Calculated properties

With rev-vdW-DF2, we obtain for Rh in place of one Ti atom 3.8 Å below the Si/Ti-terminated Ti5Si3(0001) surface a height of Rh above the clean surface's top atoms of -3.84 Å, a displacement of Rh from the lattice site of 0.01 Å, a distance from Rh to the nearest Si of 2.54 Å, a distance from Rh to the nearest Ti of 2.57 Å, a Bader charge of Rh of -1.03 e and a largest displacement of a host atom of 0.09 Å.